When GeSi₂Se₆ in C2/c is calculated with HSEsol, the ion-clamped dielectric constant is 6.44, the lowest optical phonon frequency ω_opt(Γ) is 33 cm^-1 and the frequency of the highest optical mode at the Γ point (LO–TO splitting included) is 488 cm^-1. When Ra₆Hf₅TiO₁₈ in C2/m is calculated with DFT (r2SCAN), the ion-clamped dielectric constant is 4.64, the min. optical phonon freq. is 43 cm^-1 and the frequency of the highest optical mode at the Γ point (LO–TO splitting included) is 760 cm^-1.